Simulation summary

Formula; Case; Theory; Remark; log10(rate on TaN(100) / rate on SiO2) at 250 °C; log10(rate on TaN(100) / rate on SiO2) at 350 °C
bare cubic TaN(100), distorted versus amorphous SiO2 with 4.1 OH per nm²; initial uptake of dichlorobis(cyclopentadienyl)hafnium with no inhibitor, precursor gas at 10 Pa; transition-state theory on r²SCAN+rVV10 (no better than guessing on published processes); "this method missed its lab check on sticking probabilities; first steps on ideal surfaces, not a film's selectivity; one patch of a glass that a learned potential made; the reference surface relaxed to a lower form; the slab has a lower form; this approach missed its lab check on selectivity; uptake on SiO2 may be too low; uptake on TaN(100) may be too high"; 3.0; 3.6